Simulation summary

| Formula | Space group | Case | Method | Remark | Result |
|---|---|---|---|---|---|
| clean Cu(111) surface | - | Hf(NO3)4 adsorbed on a full inhibitor layer of butanethiol (bound by BuSH → C4H9S* + ½ H2; 6.1 per nm²), slab cell with a surface area of 1.48 nm² | r²SCAN+rVV10 | - | shortest O–H distance between the molecule and an inhibitor (O in the molecule, H in the inhibitor) 2.61 angstrom; height of the precursor's Hf relative to the undisturbed layer's topmost non-H atom 4.0 angstrom; adsorbate net charge from Bader analysis -0.33 e |
| orthorhombic tantalum(V) nitride | - | point defect P(Ta), 8f position, CN = 6 (N), average neighbour distance 2.09 Å | DFT-HSE06 | - | (+4/+3) transition level above the valence band 1.01 eV; (+4/+3) transition level below the conduction band 1.26 eV |
| cleavage by aqueous HF of the Si-O bond of the SiF2-O unit in cyclic SiF2O(SiH2O) (a model cluster for strained SiO2) | - | associative pathway, 3 additional explicit waters, etchant concentration 1 mol/L | PBE0-D3(BJ)/SMD//B3LYP-D4 | this method missed its lab check | Gibbs free energy change from the separated reactants to the product complex at 25 °C -98.8 kJ mol⁻¹ |
| lanthanum interstitial in amorphous Ga2O3 | - | charge state q = +1, electron chemical potential at midgap, average over the cells' most stable sites | PBEsol on r²SCAN geometries | not checked against measurements; a learned potential made the glass | formation energy with μ_La = E(bulk La) -5.55 eV; insertion energy relative to an isolated La atom -10.29 eV |
| F-covered monoclinic ZrO2(-111), 18.0 F atoms/nm² | - | reaction Zr* + F* + SiH4(g) → ZrH* + SiH3F(g) at a top Zr atom (originally bonded to already come out onto the surface, 6.4 Å from its site, and has 6 F), with surface reconstruction, 1.33 nm² surface cell | ωB97M-V//r²SCAN+rVV10 | not checked against measurements; includes a rearrangement of the surface; the surface has many rebuilt forms, and lower ones may exist; the surface is metastable, as it has a lower form | reaction energy of the ligand's uptake 0.93 eV |
| amorphous In-Ga oxide (In:Ga = 1:1) | - | Ga atom (bonded to 4 O at 1.82 to 1.92 Å), defect-free, quenched sample 2 | r²SCAN with semicore states | such values missed their lab check; a learned potential made the glass | C_Q(⁷¹Ga) 19.7 MHz |
| amorphous In2O3 | - | 17 non-hydroxyl O atoms (those within 4 Å of the defect) at an O vacancy holding two H (charge +2; as one H on metal and a hydroxyl; the missing O was bonded to 4 In; nearest metals In at 1.9 Å, In at 2.2 Å, In at 2.3 Å, In at 2.5 Å and In at 3.7 Å) | DFT-r2SCAN | not checked against measurements; a learned potential made the glass; without the cell's charged background, about 0.2 eV higher per unit of positive charge | mean initial-state chemical shift in O 1s binding energy with respect to the same sites in the defect-free host 0.16 eV |
| the reaction AlH2Br* → AlHBr* + H* on Mo(110) | - | - | harmonic transition-state theory on optB88-vdW//rev-vdW-DF2 | the same calculation in rev-vdW-DF2 missed its lab check on barriers; a bond is so stretched that an adsorbate may be little more than its pieces | log10 of the reverse rate constant in s⁻¹ at 300 °C, per site at unit coverages 10.7 |
| La3TiSb5 (lanthanum titanium antimonide) | P6_3/mcm, hexagonal | structure optimized with r2SCAN | HSE06 + Boltzmann transport with a constant relaxation time | the same calculation in r2SCAN missed its lab check on Hall coefficients for a constant mean free path; without dispersion, so weakly bound layers or chains may lie too far apart; the mean Hall coefficient's sign depends on the scattering that is assumed; so anisotropic that a polycrystal's value can lie far from the mean | ordinary Hall coefficient for B ∥ a and ωcτ ≪ 1 at 295 K (RH < 0 for electrons) 9.26 ×10⁻¹⁰ m³/C; normal Hall coefficient at 295 K in a weak magnetic field parallel to c (negative for n-type conduction) 1.45 ×10⁻¹⁰ m³/C; orientation-averaged normal Hall coefficient at 295 K (low field, negative for n-type conduction) 6.66 ×10⁻¹⁰ m³/C |
| underdense amorphous InGaZnO4 of density 5.24 g/cm³ | - | O atom (bonded to 3 Ga and 1 Zn; to 2 Ga and 1 Zn without the defect; 2.73 Å from the defect) at an O vacancy holding two H (charge 0; as two H on metals; the missing O was bonded to 2 In and 2 Zn; nearest metals In at 1.9 Å, In at 2.2 Å, Zn at 2.3 Å, Zn at 2.3 Å and Ga at 3.4 Å) | DFT-r2SCAN | not checked against measurements; a learned potential made the glass; with the core hole its sign may differ | O 1s binding energy shift in the initial-state approximation, relative to the O mean in the pristine film 0.31 eV; initial-state chemical shift of the O 1s XPS binding energy from the same atom's defect-free value 0.20 eV |
| TiCl4 adsorbed on bare monoclinic HfO2(001) | - | coverage 0.95 per nm², intact | r²SCAN+rVV10 | not checked against measurements; the surface is metastable, as it has a lower form; at best metastable, as a reacted form is lower in r2SCAN+rVV10 | ΔE_ads (negative means binding) -3.00 eV |
| the 180° domain wall on (11-20) in wurtzite Al0.750Sc0.250N | - | the armchair inversion boundary, one random arrangement of 240 sites | LDA on r²SCAN+rVV10 geometries | not checked against measurements | EDW 242 mJ/m²; average barrier to domain-wall displacement by one step with the wall constrained to stay planar 187 mJ/m² |